Computed values

r2SCAN ΔSCF on HSE06 geometries gives an N atom (bonded to 1 H at 1.03 Å, 2 Si at 1.90 to 1.91 Å and 1 Ga at 2.12 Å; 4.0 Å from the defect's centre; 1.4 Å into the amorphous Si3N4 from the interface at the metal face (0001) of Al0.25Ga0.75N) at a Ga dangling bond (backed by three N) (charge +1; 1.1 Å into the Al0.25Ga0.75N from the interface at the metal face (0001) of Al0.25Ga0.75N) in a stack of Si3N4 on the polar faces of Al0.25Ga0.75N (remark: atoms' shifts narrowly missed their lab check; one small model of the interface; includes this model's interface dipole) a ΔBE(N 1s) vs. the interior average of defect-free Al0.25Ga0.75N of 2.15 eV.

PBEsol ΔSCF on r2SCAN+rVV10 geometries gives an N atom (in N2, which has no bond to the surface; bonded to N; one of 2 alike) of reacted N2O (split into N2 (with no bond to the surface) and O (on Si)) on Si(110) slab with every first-layer Si singly terminated by H (at a coverage of 0.80/nm²) (remark: not checked against measurements; other products may be lower; less sure, as electrons probably drifted into a level that the hole pulls down; a charge-transfer final state, so the main line may lie higher) a BE(N 1s) − BE(N 1s, N bonded to N in N2O gas) of -2.55 eV.

HSE06 ΔSCF on r2SCAN geometries gives an aluminum–fluorine defect pair (Al_Si–F_O) in sinoite (disilicon dinitride oxide) (charge 0, atom: N with 2 Si at 1.69 Å and 1 Al at 1.79 Å, 1.8 Å from the defect) (remark: such values missed their lab check) a change in nitrogen 1s binding energy from its perfect-crystal value of -0.74 eV.

PBEsol ΔSCF on r2SCAN+rVV10 geometries gives an N atom (bonded to 2 C and Si) of intact adsorbed SiH2(NMe2)2 on clean Cu(111) (at a coverage of 1.14/nm²) (remark: not checked against measurements; the hole is probably overscreened in this small cell) a core-level N 1s binding-energy shift (relative to N bonded to 2 C and Si in gaseous SiH2(NMe2)2, after adding the adsorbate-free surface's work function) of -0.48 eV.

r2SCAN ΔSCF on r2SCAN+rVV10 geometries predicts that an N atom (bonded to 2 C and Hf; one of 2 alike) of intact adsorbed Hf(NEtMe)4 on Ru(0001) slab with an ordered (2×2) overlayer of O adatoms in threefold hcp positions (¼ monolayer) (at a coverage of 0.57/nm²) (remark: not checked against measurements) has a core-level N 1s binding-energy shift (relative to N bonded to 2 C and Hf in gaseous Hf(NEtMe)4, after adding the adsorbate-free surface's work function) of 0.31 eV, an initial-state part of the N 1s shift (relative to N bonded to 2 C and Hf in gaseous Hf(NEtMe)4, after adding the adsorbate-free surface's work function) of 1.79 eV and a final-state (screening) part of the N 1s shift (relative to N bonded to 2 C and Hf in gaseous Hf(NEtMe)4, after adding the adsorbate-free surface's work function) of -1.48 eV.

PBEsol ΔSCF on HSE06 geometries predicts that an N atom (bonded to 1 Ge at 1.78 Å and 3 Ga at 2.04 to 2.06 Å; bonded to the added Ge; 1.3 Å into the GaN from the interface at the Ga face (0001) of GaN) at a Ga dangling bond (backed by three N) with Ge in place of the Ga (charge +2; 1.2 Å into the GaN from the interface at the Ga face (0001) of GaN) in a stack of SiO2 on the polar faces of GaN (remark: atoms' shifts narrowly missed their lab check; one small model of the interface; a final state kept from drawing electrons into an empty level) has a ΔBE(N 1s) vs. the interior average of defect-free GaN of 1.48 eV, a N 1s initial-state shift with respect to the average binding energy in the interior of the GaN without the defect of 1.55 eV and a final-state contribution to the N 1s binding-energy shift relative to the mean line inside defect-free GaN of -0.07 eV.

r2SCAN ΔSCF on r2SCAN+rVV10 geometries gives an N atom (bonded to 2 C and Zr) of intact adsorbed ZrCp(NMe2)3 on clean (-111) face of HfO2 in the monoclinic phase (at a coverage of 0.76/nm²) (remark: not checked against measurements) a N 1s chemical shift relative to N bonded to 2 C and Zr in gaseous cyclopentadienyltris(dimethylamido)zirconium, averaged over 3 such atoms of -0.31 eV, an initial-state part of the N 1s shift (relative to N bonded to 2 C and Zr in gaseous ZrCp(NMe2)3, a mean over 3 such atoms) of 0.73 eV and a final-state (screening) part of the N 1s shift (relative to N bonded to 2 C and Zr in gaseous ZrCp(NMe2)3, a mean over 3 such atoms) of -1.04 eV.

r2SCAN ΔSCF on r2SCAN+rVV10 geometries gives a surface N atom (bonded to 3 Al, and to Hf of the adsorbate; 0.1 Å above the adsorbate-free surface's top heavy atom) beside adsorbed HfCp(NMe2)3 (with a ligand detached from its metal) on clean AlN(10-10) slab (at a coverage of 0.59/nm²) (remark: its lab check passed, but had no case like this; partly dissociated, with a bond stretched by over 18%; at best metastable, as a reacted form is lower) a N 1s binding energy shift relative to the substrate peak of -0.33 eV, an initial-state contribution to the N 1s core-level shift relative to the substrate peak of -0.18 eV and a final-state relaxation term in BE(N 1s) − BE(substrate N 1s) of -0.15 eV.

RPBE ΔSCF on r2SCAN+rVV10 geometries gives an N atom (in C2H5N; bonded to 2 C, and to 2 Co of the surface) of the adsorbed product of the step NMe2* → MeN=CH2* + H* (earlier: NMe2 is adsorbed alone) on clean Co(0001) (at a coverage of 1.19/nm²) (remark: not checked against measurements; the product may have lower forms) a core-level N 1s binding-energy shift (relative to N bonded to H and 2 C in gaseous HNMe2, after adding the adsorbate-free surface's work function) of -1.67 eV.

r2SCAN ΔSCF on r2SCAN+rVV10 geometries predicts that an N atom (in C6H18N3Zr; bonded to 2 C and Zr, and to Al of the surface) of the adsorbed product of the step O-H* + Zr(NMe2)4 → O-Zr(NMe2)3* + HNMe2 on chlorinated alpha-Al2O3 (0001) with 5.1 terminal Cl per nm² plus 5.1 bridging OH per nm² (at a coverage of 0.73/nm²) (remark: not checked against measurements; the product may have lower forms) has a change in N 1s binding energy from that of N bonded to 2 C and Zr in tetrakis(dimethylamino)zirconium vapour of 2.97 eV, an initial-state N 1s binding-energy shift vs. N bound to 2 C and Zr in Zr(NMe2)4(g) of 3.65 eV and a final-state (screening) part of the N 1s shift relative to N bonded to 2 C and Zr in gaseous Zr(NMe2)4 of -0.68 eV.

HSE06 ΔSCF on r2SCAN+rVV10 geometries predicts that an N atom (bonded to H and 2 Si, and to Si of the surface) of intact adsorbed SiMe3(NHSiMe3) on adsorbate-free (100) surface of Si0.5Ge0.5 with p(2×2)-ordered tilted dimers (at a coverage of 0.82/nm²) (remark: not checked against measurements; one random arrangement of the alloy) has a ΔEB(N 1s) vs. gas-phase SiMe3(NHSiMe3) N bonded to H and 2 Si of 1.37 eV.

HSE06 ΔSCF predicts that an N atom (bonded to 4 Ga at 1.93 to 1.97 Å; 3.2 Å from the defect's centre; 6.1 Å into the GaN from the interface at the N face (000-1) of GaN) at an N vacancy (charge +1; 6.2 Å into the GaN from the interface at the N face (000-1) of GaN) in a stack of pseudomorphic Al0.25Ga0.75N/GaN(0001) (remark: atoms' shifts narrowly missed their lab check; one small model of the interface; the alloy is an ordered stand-in) has an EB(N 1s, with defect) − EB(N 1s, same atom without defect) of 0.41 eV.

PBEsol ΔSCF on r2SCAN+rVV10 geometries gives an N atom (bonded to 2 C and Si, and to Si of the surface) of intact adsorbed SiMe3(NMe2) on bare β-Si3N4(10-10) (coverage 0.76 per nm²) (remark: not checked against measurements; a bond of the surface opens) a ΔEB(N 1s) relative to N bound to one Si and 2 C in gaseous (CH3)3SiN(CH3)2 of 2.71 eV.